DFT results

A substitutional Sn impurity at the Sb site (Sn_Sb) in Au3Sb2 (space group Ibam) (1/12 substitution) was studied in SOGGA11, where its density of states within about 0.4 eV of the Fermi energy equals 0.396 states/eV per atom.

Within r²SCAN+SOC, a substitutional Fe impurity at the Pt site (Fe_Pt) in PtNb2Ti (space group P42/mmc) (1/8 substitution) is found to have a density of states within about 0.4 eV of the Fermi energy of 0.772 states/eV per atom.

AuZr2Ge2 (space group P4/mbm) was studied in PBEsol, where its volume equals 18.0 A^3/atom.

Sn2Au2Pd (space group C2/c) was studied in PET-OMat-S (machine-learned potential), where its bulk modulus B0 equals 91 GPa.

Within AM05, Sr4SiGeO8 (space group Cmmm) is found to have a heat of formation of -2.83 eV/atom.

Within r2SCAN, Co2NbSc (1 1 0) (space group P4/mmm) (thickness t = 8.6 Å) is found to have a net spin moment of 0.29 Bohr magnetons per atom.

Pt5S3Se5Te2 (space group P3m1) was studied in rVV10, where its density of states within about 0.4 eV of the Fermi energy equals 0.311 states/eV per atom.

The (110) surface of TaNbCo (space group Fmmm) (4.3 Å film) was studied in PBEsol, where its density of states within about 0.2 eV of the Fermi energy equals 1.255 states/eV per atom.